DFT results

LDA on r²SCAN+rVV10 geometries gives V_O at the 180° (010) DW in polar o-phase Hf0.5Zr0.5O2 (Pca2_1) (with the tetragonal pattern reversed and the polar layers in register, which is locally Pbca, cations ordered in planes that alternate along c, charge +1, defect at (0.25, 0.25, 0.25) of the non-polar parent's cell, 4-fold O site, one defect per 53 Å² of wall) (remark: not checked against measurements; uncorrected for its images' field, which can attract the wall) a defect–domain-wall binding energy (positive = attractive) of -0.001 eV and a magnitude of ΔE between the domains on either side of the wall of 0.022 eV. r²SCAN on r²SCAN+rVV10 geometries gives Zr on the Hf sublattice at the 180° domain boundary on (010) in polar orthorhombic HfO2 (Pca2_1, No. 29) (with the tetragonal pattern reversed and the polar layers in register, which is locally Pbca, at -2% biaxial strain across the polar axis, charge 0, defect at (0, 0, 0) of the non-polar parent's cell, one defect per 52 Å² of wall) (remark: not checked against measurements) a defect–domain-wall binding energy (positive = attractive) of 0.002 eV and a magnitude of ΔE between the domains on either side of the wall of 0.000 eV. LDA on r²SCAN+rVV10 geometries predicts that a proton bound to O at the head-to-tail 90° domain wall on (101) in tetragonal PbTiO3 (q = +1, defect at (x, y, z) = (0.5, 0.5, 0) in the nonpolar parent cell, 1 defect/89 Å² of DW) (remark: not checked against measurements; the periodic cell distorts the wall's potential step; uncorrected for its images' field, which can attract the wall) has a defect–domain-wall binding energy (positive = attractive) of 0.137 eV and a magnitude of ΔE between the domains on either side of the wall of 0.027 eV. r²SCAN on r²SCAN+rVV10 geometries gives paired B_Al and O_N substituents at the 180° DW on (11-20) in wz-AlN (armchair wall between inversion domains, defect charge +1, coordinates (0.333, 0.667, 0) and (-0.333, 0.333, 0) referred to the nonpolar parent cell, one complex in 107 Å² of wall) (remark: not checked against measurements; uncorrected for its images' field, which can attract the wall) a defect–domain-wall binding energy (positive = attractive) of 0.458 eV and a magnitude of ΔE between the domains on either side of the wall of 0.000 eV.